DFT results

TiRu7O16 (Immm, no. 71)
functional: r2SCAN
enthalpy of formation: -1.44 eV/atom

1T-Gd2CCl2
functional: r2SCAN+rVV10
enthalpy of formation: -1.76 eV/atom

Bi4Te5S (Cm)
functional: r2SCAN+rVV10
enthalpy of formation: -0.28 eV/atom

Mn3PS8 (R-3m, no. 166)
functional: r2SCAN+rVV10
enthalpy of formation: -0.65 eV/atom

cubic perovskite RbMnCl3
functional: r2SCAN+U
enthalpy of formation: -1.92 eV/atom
lab value: RbMnCl3 (hexagonal, hexagonal BaTiO3 type, P63/mmc): formation enthalpy = -224.7 kcal/mol (298 K, solution calorimetry)

CaBi2Se4 (R-3m)
functional: r2SCAN+rVV10
enthalpy of formation: -0.96 eV/atom

BiInGeO5 (C2/c, no. 15)
functional: r2SCAN
enthalpy of formation: -1.65 eV/atom

Sr2YFe2AlO7 (Ima2)
functional: r2SCAN+U
enthalpy of formation: -2.81 eV/atom

KPrO2 (R-3m, no. 166)
functional: r2SCAN
enthalpy of formation: -2.79 eV/atom

Sr4Hf3SnO12 (P-1)
functional: r2SCAN
enthalpy of formation: -3.37 eV/atom

Na5Y4Si4O16F (I-4, no. 82)
functional: r2SCAN
enthalpy of formation: -3.20 eV/atom

Sm2SCl4 (C2/c, no. 15)
functional: r2SCAN
enthalpy of formation: -2.60 eV/atom